{"formula": "Y₄Fe₄In", "sg": "C2/m, no. 12", "xc": "DFT-r2SCAN", "formation energy per atom [eV/atom]": 0.01}
{"formula": "BaSrCuO4", "sg": "I4mm", "xc": "DFT-r2SCAN", "B_0 [GPa]": 107}
{"formula": "InSn₂Sb", "sg": "I-42d, no. 122", "xc": "DFT-HSE06", "calculated band gap including spin-orbit coupling [eV]": 0.00}
{"formula": "Mn₅Fe", "sg": "Cmmm, no. 65", "xc": "DFT-r2SCAN", "elastic stiffness C11 [GPa]": 94.2, "elastic stiffness C12 [GPa]": 78.6, "elastic stiffness C13 [GPa]": 63.2, "elastic stiffness C22 [GPa]": 172, "elastic stiffness C23 [GPa]": -2.5, "elastic stiffness C33 [GPa]": 188}
{"formula": "RbNbV₂O₈", "sg": "Pnma, no. 62", "xc": "DFT-r2SCAN", "electric field gradient V_zz at Rb [×10²¹ V/m²]": 1.36, "electric field gradient asymmetry η at the rubidium nucleus": 0.95, "magnitude of the Rb quadrupole coupling constant [MHz]": 4.40, "Rb NQR frequency ν_NQR (highest line) [MHz]": 2.51, "electric field gradient V_zz at Nb [×10²¹ V/m²]": -2.00, "electric field gradient asymmetry η at the niobium nucleus": 0.37}
{"formula": "Mg₅PdIn₂", "sg": "I4/mmm, no. 139", "xc": "DFT-r2SCAN", "electronic density of states at the Fermi level N(E_F) [per eV per atom]": 0.35}
{"formula": "Li₃Y₃TiS₈", "sg": "R-3m, no. 166", "xc": "DFT-r2SCAN", "Y 4d electron count per atom (filled states)": 1.8, "Ti 3d electron count per atom (filled states)": 2.5, "S 3p electron count per atom (filled states)": 4.8, "normalized first moment of the occupied S 3p projected density of states about the VBM [eV]": -1.95}
{"formula": "MoH₂Br₆", "sg": "P-1, no. 2", "xc": "r2SCAN+U+rVV10 shifted to the HSE06 gap", "n(0)": 2.16, "high-frequency dielectric constant": 4.68, "index of refraction n for 589 nm light": 2.09, "long-wavelength birefringence": 0.345, "optical anisotropy Δn (589 nm)": 0.090, "E_onset (direct absorption, α = 1/μm) [eV]": 1.18}
{"formula": "CuCd2GaSe4", "sg": "I-42m", "xc": "DFT-HSE06", "calculated E_gap [eV]": 1.37}
{"formula": "KGe₂Cl₆", "sg": "C2/m, no. 12", "xc": "r2SCAN+rVV10", "L* value": 66, "CIE a*": -7, "CIELAB yellow-blue coordinate b*": 27, "chroma (C*_ab)": 27}
{"formula": "Hg₂PBrCl", "sg": "C2/m, no. 12", "xc": "r2SCAN+rVV10", "calculated smallest same-k valence-to-conduction gap with SOC [eV]": 2.17}
{"formula": "Sc₂IrPdGa₄", "sg": "Amm2, no. 38", "xc": "DFT-r2SCAN", "elastic stiffness C11 [GPa]": 146, "elastic stiffness C12 [GPa]": 118, "elastic stiffness C13 [GPa]": 90.0, "elastic stiffness C22 [GPa]": 208, "elastic stiffness C23 [GPa]": 89.9, "elastic stiffness C33 [GPa]": 204}
{"formula": "MgAu₂Sn", "sg": "Cmcm, no. 63", "xc": "DFT-r2SCAN", "bare plasma frequency ω_pl [eV]": 6.46, "v_F,rms [×10⁵ m/s]": 9.79, "ρ_0λ product [×10⁻¹⁶ Ω m²]": 12.4, "smallest intraband plasma frequency [eV]": 5.78, "largest principal plasma frequency [eV]": 6.94, "ρ × λ (best axis) [×10⁻¹⁶ Ω m²]": 10.8}
{"formula": "Zr3ZnAl2", "sg": "P4/mmm", "xc": "DFT-r2SCAN", "optical dielectric constant (real part, 633 nm)": 0.39, "imaginary part of the dielectric constant at a wavelength of 633 nm": 17}
{"formula": "SrPt₂In₂", "sg": "C2/m, no. 12", "xc": "DFT-r2SCAN", "B_0 [GPa]": 74}
{"formula": "Sc₄Rh₇Sb₆", "sg": "Im-3m, no. 229", "xc": "DFT-r2SCAN", "formation energy per atom [eV/atom]": -0.86}
{"formula": "RhZn2", "sg": "Cmcm", "xc": "DFT-r2SCAN", "resistivity × MFP, worst axis [×10⁻¹⁶ Ω m²]": 21.9}
{"formula": "Pd₆Ag₅Sb", "sg": "Immm, no. 71", "xc": "DFT-r2SCAN", "resistivity × MFP, worst axis [×10⁻¹⁶ Ω m²]": 19.0}
{"formula": "ScMgSn", "sg": "P4/nmm, no. 129", "xc": "DFT-r2SCAN", "electronic density of states at the Fermi level N(E_F) [per eV per atom]": 0.52}
{"formula": "Sr₂Au₉Zn₃", "sg": "C222, no. 21", "xc": "DFT-r2SCAN", "Au 5d electron count per atom (filled states)": 9.8, "barycentre of the filled part of the Au 5d band referenced to the Fermi energy [eV]": -4.56, "Zn 3d electron count per atom (filled states)": 10, "barycentre of the filled part of the Zn 3d band referenced to the Fermi energy [eV]": -7.53}
{"formula": "Ni2PtCu5", "sg": "I4/mmm", "xc": "DFT-r2SCAN", "B_0 [GPa]": 191}
{"formula": "Sr₄Mg₃In", "sg": "P4/mmm, no. 123", "xc": "DFT-r2SCAN", "optical dielectric constant (real part, 633 nm)": -5.2, "imaginary part of the dielectric constant at a wavelength of 633 nm": 13}
{"formula": "Pt₂B", "sg": "P6₃/mmc, no. 194", "xc": "DFT-r2SCAN", "electronic density of states at the Fermi level N(E_F) [per eV per atom]": 0.60}
{"formula": "RhSiTe", "sg": "P21/c", "xc": "DFT-r2SCAN", "B_0 [GPa]": 126}